Computed values

Within DFT (PBEsol), rock-salt MgSe in Fm-3m (remark: without LO-TO splitting) is found to have a highest zone-center phonon of 190 cm-1.